Calculations on monoclinic HgZn<sub>2</sub>Se<sub>3</sub> in C2, monoclinic with DFT (r2SCAN) yield a formation energy per atom of -0.53 eV per atom. Calculations on monoclinic TiMo<sub>2</sub>SnS<sub>8</sub> in P2/m, monoclinic with HSE06+D3(BJ) yield a formation energy per atom of -0.81 eV per atom. Calculations on tetragonal GaP in P4<sub>2</sub>/mnm, tetragonal with hybrid DFT (HSE06) (remark: doubtful: it includes the strain energy of another functional's geometry) yield a formation energy per atom of -0.42 eV per atom. In the lab, GaP (sphalerite, F-43m) shows a formation enthalpy of -24.9 kcal/mol (298 K, from cell with black phosphorus, emf). With DFT-LDA, we obtain for hexagonal Ti<sub>6</sub>AgGe in P-6m2, hexagonal (remark: doubtful: it includes the strain energy of another functional's geometry) a formation energy per atom of -0.22 eV per atom. Calculations on rhombohedral Sr<sub>2</sub>FeAgO<sub>6</sub> in R-3, rhombohedral with hybrid DFT (HSE06) yield a formation energy per atom of -1.42 eV per atom. With PBEsol+D3(BJ), we obtain for RbPSe3 in Immm (remark: doubtful: it relaxed to a cell whose proportions differ from the given one's by over 8%) a formation energy per atom of -0.48 eV per atom. With SevenNet-l3i5 (machine-learned potential), we obtain for tetragonal LiInO<sub>2</sub> in I4<sub>1</sub>/amd, tetragonal a formation energy per atom of -1.72 eV per atom. Calculations on cubic MgTiZn<sub>2</sub> in Fm-3m, cubic with TPSS yield a formation energy per atom of -0.09 eV per atom. With optB86b-vdW, we obtain for orthorhombic Mn<sub>3</sub>Ni<sub>2</sub> in Immm, orthorhombic (remark: doubtful: it includes the strain energy of another functional's geometry) a formation energy per atom of 0.07 eV per atom. Calculations on CsBe4P2As in P4/mmm with DFT (PBEsol) yield a formation energy per atom of -0.32 eV per atom. With hybrid DFT (HSE06), we obtain for tetragonal Bi<sub>2</sub>MoO<sub>6</sub> in I-42m, tetragonal a formation energy per atom of -1.45 eV per atom. Calculations on KLi2Sb in Fm-3m with DFT (r2SCAN) yield a formation energy per atom of -0.62 eV per atom. With SevenNet-l3i5 (machine-learned potential), we obtain for tetragonal Cu<sub>4</sub>BP in P4/mmm, tetragonal a formation energy per atom of 0.09 eV per atom. Calculations on tetragonal NaLaGeO<sub>4</sub> in P4/nmm, tetragonal with DFT (PBEsol) yield a formation energy per atom of -2.38 eV per atom. With MS-B86bl, we obtain for rhombohedral W<sub>2</sub>CGe in R3m, rhombohedral (remark: doubtful: it includes the strain energy of another functional's geometry) a formation energy per atom of 0.23 eV per atom. Calculations on rhombohedral Mg<sub>2</sub>Cu<sub>3</sub>P in R-3m, rhombohedral with hybrid DFT (HSE06) yield a formation energy per atom of -0.19 eV per atom.